Simulation summary

DFT-r2SCAN predicts that scandium iridium germanide (ScIrGe) (Pnma, orthorhombic) has an imaginary part of the interband dielectric function at 3 eV of 15 and an imaginary part of the interband dielectric function at 5 eV of 11.

DFT-r2SCAN predicts that intermetallic UGa2 (P6/mmm, hexagonal) has an imaginary part of the interband dielectric function at 3 eV of 14 and an imaginary part of the interband dielectric function at 5 eV of 12.

DFT-r2SCAN gives intermetallic YMgPt6 (P4/mmm, tetragonal) an imaginary part of the interband dielectric function at 0.5 eV of 53, an imaginary part of the interband dielectric function at 0.75 eV of 49, an imaginary part of the interband dielectric function at 1 eV of 36, an imaginary part of the interband dielectric function at 1.25 eV of 30, an imaginary part of the interband dielectric function at 1.5 eV of 23 and an imaginary part of the interband dielectric function at 2 eV of 21.

DFT-r2SCAN predicts that barium palladium zirconium sulfide (BaPdZrS3) (P21/m, monoclinic) has an imaginary part of the interband dielectric function at 0.5 eV of 0.28, an imaginary part of the interband dielectric function at 0.75 eV of 0.42, an imaginary part of the interband dielectric function at 1 eV of 1.1, an imaginary part of the interband dielectric function at 1.25 eV of 1.3, an imaginary part of the interband dielectric function at 1.5 eV of 1.8 and an imaginary part of the interband dielectric function at 2 eV of 3.8.